HSE predicts that Ar in an interstitial position in θ-aluminium oxide (lowest-energy state along the hop path) (remark: not checked against measurements) has a relaxation volume in charge state 0 of 18.4 Å3.
transition-state theory on rev-vdW-DF2//r²SCAN+rVV10 predicts that the reaction H(g) + NH2* → NH* + H2(g) (abstraction by a radical) at a surface C atom on otherwise H-terminated diamond (110) surface (H* on an C next to the site, 1.07 nm² cell) (remark: r2SCAN+rVV10 missed its lab check on barriers) has a log10 of the number of barrier crossings per second per free site from the gas at 1 Torr, 1100 °C of 5.5.
r²SCAN+rVV10 gives a gain peak (mostly the scissor of OH2 bonded to Y) in the infrared difference spectrum (after less before, reacting groups only, field normal to the surface, 20 cm-1 line width) of the step Y-O-H* + HfCl4 → Y-O-HfCl3* + HCl (earlier: YCp3 binds at O-H and loses Cp as CpH, then H2O replaces the grafted group's Cp with OH, releasing CpH (twice)) on Q³ α-cristobalite SiO₂(101) surface (4.9 SiOH nm⁻²) (1.6 nm² supercell) (remark: not checked against measurements; one OH had gained or lost an atom beforehand, which the equation doesn't show; noisy force constants; the product may have lower forms) an IR intensity gained per cell (single-line equivalent at equal height) of 21 km/mol.
HSE06 at r²SCAN's lattice gives the vacancy–H complex (V_{O}–Hᵢ) in ferroelectric orthorhombic hafnium dioxide (charge -1, at a 4-fold site of O, C1 symmetry, local vibrational mode: the 3rd highest of 3) a harm. freq. of 1033 cm-1.
PBEsol on HSE06 geometries predicts that Sn on Ga's site with added H (charge +2; 1.1 Å into the amorphous InGaZnO4 from the interface; nearest its centre are O at 0.9 Å, H at 1.2 Å and Sn at 1.2 Å) in a stack of amorphous Al2O3 on amorphous InGaZnO4 (remark: atoms' shifts narrowly missed their lab check; one small model of the interface; includes a wider rearrangement of the stack) has an initial-state shift in the 2p binding energy of one gallium atom caused by the defect centered 3.5 Å away of -0.03 eV, an initial-state shift in the 2p binding energy of one gallium atom caused by the defect centered 3.6 Å away of 0.52 eV, an initial-state shift in the 2p binding energy of one gallium atom caused by the defect centered 3.8 Å away of 0.22 eV, an initial-state shift in the 1s binding energy of one oxygen atom caused by the defect centered 4.1 Å away of 0.10 eV and an initial-state shift in the 1s binding energy of one oxygen atom caused by the defect centered 4.3 Å away of 0.25 eV.
r²SCAN+rVV10 gives the reaction O-H* + Zr(MeCp)2Me(OMe) → O-Zr(MeCp)2(OMe)* + CH4 (first ligand exchange) on hydroxylated monoclinic ZrO₂ (-111) with a bridging OH density of 4.5 nm⁻² (1.33 nm² surface cell) (remark: includes a rearrangement of the surface) a zero-point correction to the adsorption energy of the unreacted molecule of 0.03 eV.
RPBE on rescaled r²SCAN geometries gives cleavage through a sheet of Ta on Rh sites in the (111) plane of Rh (space group Fm-3m) (4.0 Ta per nm² or 1 per 4 primitive cells of the plane, neutral cell, cut between atomic planes 2.19 Å apart) (remark: the same calculation in r2SCAN missed its lab check; may be of another magnetic state) a relaxed ΔW_sep per Ta atom (bulk-to-surface E_seg, negative if embrittling) of 0.52 eV and a change in relaxed work of separation ΔW_sep/W_sep,0 relative to the pure crystal of 8.9 %.
ωB97M-V/C-PCM//B3LYP-D4 predicts that the aqueous cleavage of the Si-O bond of Si(OH)-O at a corner of the cube Si8O12, whose other corners bear H (a cluster model of SiO2) by HF with H3O⁺ (3 additional explicit water molecules, 1 M preassociated etchant, associative pathway) (remark: this method missed its lab check) has a ΔGRC relative to isolated reactants (T = 25 °C) of 31.4 kJ mol⁻¹, an activation free energy ΔG‡ from the isolated reactants to TS1 at 25 °C (H transfer with formation of the Si-F bond) of 85.8 kJ mol⁻¹, a Gibbs free energy of the intermediate (adduct) relative to the separated reactants at 25 °C of 80.4 kJ mol⁻¹ and a relative free energy of the product complex (PC) at 25 °C, with the sum of the isolated reactants set to zero of 7.8 kJ mol⁻¹.